First-principles data

At the r²SCAN level, Y5NS5 in C2/m, #12 shows a Re εr at 633 nm wavelength of 0.83 and an imaginary relative permittivity (2nk) at 633 nm of 1.4.

At the r²SCAN+rVV10 level, Au2CaF12 in C2, #5 shows a bulk/shear modulus ratio of 2.57, a longitudinal sound velocity of 2.41 km s⁻¹, a transverse wave speed cT of 1.22 km s⁻¹, a mean acoustic wave velocity of 1.37 km s⁻¹, a Debye temperature (ΘD) of 169 K and a minimum lattice thermal conductivity κ_min of 0.46 W/m·K.

At the r²SCAN+rVV10 level, ordered Ba0.25Ca0.75Se in P63/mmc, #194 shows an energy above the convex hull of 37 meV per atom, a cohesion energy of 4.77 eV atom⁻¹ and a calculated density of 4.25 g cm⁻³.

According to r²SCAN+rVV10, ScBaCsBr6 in P-31c, #163 has an average volume per atom of 41 Å3/atom.

According to r²SCAN, ZnBeS2 in Pmn21 has an energy above the convex hull of 25 meV per atom, a cohesion energy of 3.87 eV atom⁻¹ and a calculated density of 3.41 g cm⁻³.

According to r²SCAN, GaPt3B in P21/m, #11 has an unscreened plasma energy of the conduction electrons of 4.69 eV, a smallest eigenvalue of the unscreened plasma frequency tensor of 3.51 eV, a lowest-energy plasmon of 19.22 eV, a solar-weighted absorptance of an optically thick sample of 43 %, a visible light transmission (VLT) through a 10 nm film of 23 % and a hyperbolic spectral bandwidth Δ(ħω) of 0.00 eV.

According to r²SCAN, Ir3CaSi2 in Imma, #74 has an avg. Bader charge (Ca) of 1.45 e, an avg. Bader charge (Ir) of -1.26 e and an avg. Bader charge (Si) of 1.17 e.

At the r²SCAN level, Mg2LaGe2 in I4/mmm, #139 shows a magnitude of CQ(Mg) of 0.833 MHz, a highest-frequency Mg NQR line of 0.250 MHz, a Ge-site Vzz of 11.5 ×10²¹ V/m², a (Vxx − Vyy)/Vzz at the Ge site of 0.00, a magnitude of CQ(Ge) of 54.3 MHz and a highest-frequency Ge NQR line of 9.05 MHz.

According to r²SCAN, LaRbF4 in P4/mmm, #123 has a valence-band hole effective mass within the ab plane of 2.7 m0.

At the r²SCAN level, L12 Pd3V shows an avg. Bader vol. (V) of 10.2 Å³ and an avg. Bader vol. (Pd) of 16.1 Å³.

According to r²SCAN, Ga8Zn2Ag in P-1, #2 has a DOS(EF) of 0.31 per eV per atom.

According to r²SCAN, GaFe12Si3 in R-3m, #166 (remark: elastically unstable) has a calculated density of 7.52 g cm⁻³.

According to HSE, CrRb5Cl8 in Cmmm, #65 has a theoretical minimum vertical gap between the valence and conduction bands of 4.32 eV.

At the r²SCAN level, GaAg2Mg2 in C2/m, #12 shows an avg. Bader charge (Mg) of 1.52 e, an avg. Bader charge (Ag) of -1.11 e and an avg. Bader charge (Ga) of -0.82 e.

According to r²SCAN, WMgB4 in P6/mmm, #191 has a formation energy of -0.3 eV atom⁻¹.

According to r²SCAN+rVV10, Ba8PdZn2 in C2/m has a Zn magnetic moment of 0.07 μ_B.

At the r²SCAN+rVV10 level, AuSbSe3 in C2/m shows an average volume per atom of 27 Å3/atom.

At the r²SCAN level, Co2MgSrGe2 in P-3m1, #164 shows a G-modulus of 51.9 GPa, a Young's modulus (Y) of 124 GPa, a Poisson's ratio of 0.20, a calculated density of 5.64 g cm⁻³, a K of 68.1 GPa and a universal elastic anisotropy index of 0.73.

At the r²SCAN level, Y3Ni2Si2 in Immm shows an interband ε2 at 3 eV of 8.0 and an interband ε2 at 5 eV of 7.7.

According to r²SCAN, Sn2Cr in Fddd, #70 has an average spin moment per Cr atom including induced moments of 3.26 μ_B.

At the r²SCAN level, BaP4O11 in P21/c shows an avg. Bader vol. (Ba) of 26.3 Å³, an avg. Bader vol. (P) of 3.0 Å³ and an avg. Bader vol. (O) of 18.0 Å³.

According to r²SCAN+rVV10, Ag3BiTe3 in R-3 has a conduction-band effective mass parallel to the ab plane of 0.23 m0 and a me*[001] of 0.31 m0.

According to r²SCAN, CsAlPH in P63mc has an energy above the convex hull of 7 meV per atom, a cohesion energy of 3.07 eV atom⁻¹ and a calculated density of 3.39 g cm⁻³.

At the r²SCAN+rVV10 level, HgAgBr3 in Cmc21, #36 shows an avg. Bader vol. (Ag) of 20.1 Å³, an avg. Bader vol. (Hg) of 24.7 Å³ and an avg. Bader vol. (Br) of 33.6 Å³.